## reaction TiCpCl2* → TiCpCl* + Cl* on Al-terminated Al3Ti(110)
optB88-vdW//rev-vdW-DF2 results
remark: the same calculation in rev-vdW-DF2 missed its lab check
forward activation barrier from the adsorbed reactant: 0.31 eV

## Si(100)-(2×1):H with one H on each dimer atom, etch step (*Si)2(*SiH)SiH + NH3(g) → (*Si)2SiH(NH2) + *SiH2 (NH3 breaking the Si-Si dimer bond), simulation cell with a 1.18 nm² cross-section parallel to the surface
transition-state theory on ωB97M-V//r2SCAN+rVV10 with a CCSD(T) cluster correction results
remark: r2SCAN+rVV10 missed its lab check on barriers
log10 r (r in s⁻¹ per free site) from the gas phase at 1 Torr, 25 °C: -13.3
log10 r (r in s⁻¹ per free site) from the gas phase at 1 Torr, 250 °C: -6.3
log10 r (r in s⁻¹ per free site) from the gas phase at 1 Torr, 600 °C: -2.5
log10 of the rate constant (s⁻¹) from the adsorbed state at 25 °C: -7.2
log10 of the rate constant (s⁻¹) from the adsorbed state at 250 °C: 1.0

## amorphous In2O3, O atom (neighbours In at 2.09 Å (which has 6 O), In at 2.15 Å (6 O), In at 2.18 Å (6 O), In at 2.32 Å (6 O)), defect-free, quenched sample 2, 1 eV broadening, energy scale calibrated to ZnO's measured peak
r2SCAN with half a core hole results
remark: not checked against measurements; a learned potential made the glass
X-ray absorption cross-section σ at O K-edge peak 1 of 3: 1.18 Mb
O K-edge XAS intensity at the top of peak 2 of 3 (as a cross section): 1.08 Mb
O K-edge XANES intensity at the top of peak 3 of 3 (as a cross section): 0.38 Mb

## antipolar orthorhombic (Pbca) ZrO2 with Y on 6.25% of the cation sites and compensating vacancies on 1.56% of the O sites, clamped to the polar phase's (001) plane at -2% biaxial strain, in its own lowest orientation, one quasi-random Zr30Y2O63 cell
r2SCAN+rVV10 results
mean Y charge state from Bader partitioning, positive for electron loss: 2.23 e
mean Zr charge state from Bader partitioning, positive for electron loss: 2.68 e
mean O charge state from Bader partitioning, positive for electron loss: -1.35 e